Computed values

SCAN run on Bi2SbS [R-3m] (remark: doubtful) finished: density of states within about 0.2 eV of the Fermi level = 0.580 states/eV per atom, mean Fermi velocity = 9.188 10⁵ m/s
r2SCAN+rVV10 run on monoclinic Sn2WS6 [#12], uniaxial ε_[010] = +2%, ε⊥ = 0 finished: density of states within about 0.2 eV of the Fermi level = 0.426 states/eV per atom, energy relative to the unstrained cell = 2.841 meV/atom, uniaxial stress, positive in tension = 2.244 GPa